Task: estimate the r²SCAN result for an O atom (bonded to 2 Ga and 1 Zn; 3.61 Å from the defect) at interstitial H (charge -1; as a hydroxyl; nearest metals Ga at 2.2 Å, Ga at 2.5 Å, Ga at 2.7 Å, Zn at 2.8 Å and In at 3.0 Å) in glassy InGaZnO4 (remark: such values missed their lab check; a learned potential made the glass; metals trap two of the electrons, and in HSE06 such forms are almost never as stable as charge +1; includes a lasting rearrangement of the glass; the sign means little, as η is near 1).
Answer: quadrupole coupling C_Q of ¹⁷O 3.96 MHz and field-gradient asymmetry η 0.95

Q: What does r2SCAN+rVV10//rev-vdW-DF2 give for H2* → 2 H* on CH2CHCH2-precovered Rh(111) (3.0 CH2CHCH2/nm²) (lateral cell area: 1.01 nm²) (remark: not checked against measurements; an adsorbed state may be short-lived; it may split as it lands; the slab's lower magnetic state isn't used)?
A: The reaction energy (each species adsorbed separately) is -0.75 eV.

Task: estimate the r2SCAN+rVV10 result for a zero-bias MIM junction of FE Hf0.5Zr0.5O2(001) (Pca2_1) with Mo(110) on both sides (8 cation planes thick, ordered alloy, bcc Mo strained to fit the film, abrupt single-domain model, polarization counted from cubic fluorite, with W in place of all the outermost cations and 1 O added for each outermost cation at its top interface, polarized away from the top interface) (remark: not checked against measurements; the film became distorted at an interface).
Answer: out-of-plane electric field in the film (negative if it opposes the polarization) -4.3 MV/cm

Q: What does r²SCAN give for a C substitutional on O (C_{O}) in bixbyite indium(III) oxide (space group Ia-3) (charge state +4) (remark: metastable, as the same atoms form a lower defect)?
A: The Bader charge of O (one atom 1.8 Å from the defect's centre) is -1.27 e, the Bader charge of In (one atom 2.0 Å from the defect's centre) is 1.81 e, the Bader charge of O (one atom 2.3 Å from the defect's centre) is -1.28 e, the Bader charge of In (one atom 2.4 Å from the defect's centre) is 1.86 e, the Bader charge of In (one atom 2.5 Å from the defect's centre) is 1.87 e and the Bader charge of O (mean over 2 atoms 2.6 Å from the defect's centre) is -1.25 e.

Task: estimate the rev-vdW-DF2 result for PH* dissociation to H* and P* on the Al-terminated θ-CuAl2(001) surface (remark: not checked against measurements).
Answer: reaction energy (each species adsorbed separately) -0.35 eV

Task: estimate the ωB97M-V/SMD//B3LYP-D4 result for the aqueous cleavage of the Si-Si bond of SiH(OH)-SiH2 in the ring SiH(OH)(SiH2)3 (a cluster model of amorphous silicon) by F⁻ (3 additional explicit H₂O, etchant at 1 mol L⁻¹, associative reaction path) (remark: this method missed its lab check).
Answer: Gibbs energy barrier at 25 °C (largest rise from the reactants or any minimum reached first) 34.3 kJ/mol, log10 of the Eyring rate per bond in s⁻¹ (25 °C, 1 mol/L of etchant) 6.8 and log10 of the second-order Eyring rate constant per bond in L mol⁻¹ s⁻¹ (25 °C, dilute limit) 6.8

Task: estimate the r²SCAN result for Ni solute in hexagonal titanium diboride (TiB2) (space group P6/mmm) (element-rich limits at μi = μi(pure element) or where a vacancy formation energy reaches zero, other compounds neglected) (remark: this method missed its lab check; may not be converged with the cell's size; this route is in doubt).
Answer: equilibrium activation energy of diffusion by Ti vacancies, from its most stable site (Ti-rich) 13.33 eV and equilibrium activation energy of diffusion by Ti vacancies, from its most stable site (B-rich) 6.49 eV

Task: estimate the r2SCAN + defect scattering theory result for Al-site Cl in gold dialuminide (space group Fm$\bar{3}$m, #225) (remark: not checked against measurements; spin-orbit coupling would change it).
Answer: residual resistivity in the dilute limit 15.7 μΩ cm per at.%

Q: What does HSE06 give for a Pd substitutional on Zn (Pd_{Zn}) in wurtzite zinc oxide (space group P6_3mc) (remark: a charge may not be stable)?
A: The lowest stable charge is -1 e.

Q: What does r2SCAN+rVV10 give for the reaction O-H* + SiMe3(OMe) + MeNH2 → O-SiMe3* + MeOH + MeNH2 (first ligand exchange) on SiO2(101) surface (α-cristobalite) bearing 4.9 OH/nm² as single silanols (lateral cell area of 1.63 nm²)?
A: The zero-point correction to the co-adsorption energy of both molecules before reaction is 0.04 eV and the zero-point correction to the reaction energy (from the separated reactants to the separated products) is 0.02 eV.

Q: What does r²SCAN give for an O atom (bonded to 4 Zn; 3.18 Å from the defect) at an O vacancy (charge 0; the missing O was bonded to 2 In and 2 Zn; nearest metals Zn at 1.7 Å, In at 1.8 Å, In at 2.0 Å, Zn at 2.4 Å and Zn at 3.1 Å) in amorphous In-Ga-Zn oxide (In:Ga:Zn = 5:1:6) (remark: not checked against measurements; a learned potential made the glass; with the core hole its sign may differ)?
A: The initial-state O 1s binding-energy shift (relative to its element's mean in the defect-free film) is 0.03 eV and the initial-state O 1s binding-energy shift (relative to the same atom without the defect) is 0.04 eV.

Q: What does r²SCAN give for host Si-O bond close to the interface of an amorphous SiO2 film on amorphous InGaZnO4 (0.4 Å into the amorphous InGaZnO4 from interface 1, total charge 0, reaction: among the atoms of Si-O + a free H atom, a step that breaks In-O, In-O and Zn-O and forms In-O, Zn-O, Zn-O and O-H) (remark: one path at one site in one model; a more direct path may be much lower; only H's modes are counted; not checked against measurements)?
A: The zero-point correction to the forward barrier (with hydrogen) is -0.014 eV, the zero-point correction to the forward barrier (with deuterium) is -0.010 eV, the zero-point correction to the reverse barrier (with hydrogen) is -0.219 eV, the zero-point correction to the reverse barrier (with deuterium) is -0.155 eV, the zero-point correction to the reaction energy (with hydrogen) is 0.205 eV and the zero-point correction to the reaction energy (with deuterium) is 0.145 eV.